## HfO2 (#29), Al_{Hf}, charge 0, spin 1/2, about C1 symmetry, nucleus: O with 1 Al at 1.98 Å and 2 Hf at 2.04 to 2.15 Å, 2.45 Å from the atom with the most spin
r2SCAN on HSE06 geometries results
remark: a lower, rearranged state exists; the electron may be partly the host's own
¹⁷O nuclear quadrupole coupling e²Qq/h: -1.55 MHz
N↑ − N↓ in the atom's Voronoi cell: 0.138 electrons

## ZnO, As_{O}, charge +1, spin 1, about C1 symmetry, nucleus: O with 4 Zn at 1.92 to 1.99 Å, 3.34 Å from the atom with the most spin
r2SCAN on HSE06 geometries results
¹⁷O nuclear quadrupole coupling e²Qq/h: -0.84 MHz
N↑ − N↓ in the atom's Voronoi cell: 0.063 electrons

## HfSiO4 (#141), (Vac_{O}–Vac_{O}) defect complex, charge -3, spin 1/2, about C1 symmetry, nucleus: O with 1 Si at 1.71 Å and 2 Hf at 2.08 to 2.17 Å, 3.76 Å from the atom with the most spin
PBEsol on HSE06 geometries results
remark: the sign means little, as η is near 1
¹⁷O nuclear quadrupole coupling e²Qq/h: 2.26 MHz

## anatase TiO2, Y_{Ti}, charge +1, spin 1, about D2d symmetry, nucleus: O with 3 Ti at 1.92 to 1.99 Å, 2.68 Å from the atom with the most spin, mean of 8 alike
HSE results
remark: a lower, rearranged state exists; the sign means little, as η is near 1
¹⁷O nuclear quadrupole coupling e²Qq/h: 1.18 MHz
asymmetry parameter of the electric-field-gradient (EFG) tensor: 0.97

## InGaZnO4 (#10), (Sn_{In}–Zn_{Ga}) defect complex, Ga and Zn ordered in rows, charge +1, spin 1/2, on the In site with 6 O at a mean 2.19 Å, about Cs symmetry, nucleus: O with 1 Zn at 2.00 Å and 3 In at 2.16 to 2.17 Å, 2.89 Å from the atom with the most spin, mean of 2 alike
DD-PBE0 on HSE06 geometries results
remark: the sign means little, as η is near 1
¹⁷O nuclear quadrupole coupling e²Qq/h: 0.56 MHz

## quartz (SiO2) (#154), (Ga_{Si}–P_{Si}) defect complex, charge -1, spin 1/2, about C1 symmetry, nucleus: O with 1 Si at 1.61 Å and 1 P at 1.69 Å, 1.69 Å from the atom with the most spin
r2SCAN on HSE06 geometries results
remark: this charge is never the stable one
¹⁷O nuclear quadrupole coupling e²Qq/h: -5.85 MHz
N↑ − N↓ in the atom's Voronoi cell: 0.174 electrons

## monoclinic ZrO2 (P21/c), Sb on Zr's site, charge 0, spin 1/2, about C1 symmetry, nucleus: O with 3 Zr at 2.16 to 2.28 Å and 1 Sb at 2.23 Å, 2.23 Å from the atom with the most spin
r2SCAN on HSE06 geometries results
remark: this charge is never the stable one
¹⁷O nuclear quadrupole coupling e²Qq/h: -2.33 MHz
N↑ − N↓ in the atom's Voronoi cell: 0.092 electrons

## ordered Hf0.5Zr0.5O2 (#7), Ge_{Hf}, polar orthorhombic phase, Hf and Zr in alternate (001) planes, charge +1, spin 1/2, about C1 symmetry, nucleus: O with 1 Ge at 1.89 Å, 1 Zr at 2.39 Å and 1 Hf at 2.60 Å, with the most spin
r2SCAN on HSE06 geometries results
¹⁷O nuclear quadrupole coupling e²Qq/h: -8.82 MHz
N↑ − N↓ in the atom's Voronoi cell: 0.625 electrons

## bixbyite In2O3, Sc_{In}, charge +1, spin 1/2, on the In site with 6 O at a mean 2.19 Å, about C1 symmetry, nucleus: O with 4 In at 2.12 to 2.30 Å, 2.74 Å from the atom with the most spin
r2SCAN on HSE06 geometries results
¹⁷O nuclear quadrupole coupling e²Qq/h: -1.66 MHz
N↑ − N↓ in the atom's Voronoi cell: 0.125 electrons

## beta-Ga2O3, Mn_{Ga}, charge 0, spin 2, on the Ga site with 6 O at a mean 2.00 Å, about C1 symmetry, nucleus: O with 3 Ga at 1.84 to 2.03 Å and 1 Mn at 2.21 Å, 2.21 Å from the atom with the most spin
PBEsol on HSE06 geometries results
remark: the sign means little, as η is near 1
¹⁷O nuclear quadrupole coupling e²Qq/h: 2.93 MHz

## α-Al2O3 (R-3c), Ge on Al's site next to interstitial H, charge +1, spin 1/2, about C1 symmetry, nucleus: O with 1 H at 0.99 Å and 3 Al at 1.90 to 2.08 Å, 2.45 Å from the atom with the most spin
r2SCAN on HSE06 geometries results
remark: this charge is never the stable one
¹⁷O nuclear quadrupole coupling e²Qq/h: -4.96 MHz
N↑ − N↓ in the atom's Voronoi cell: 0.044 electrons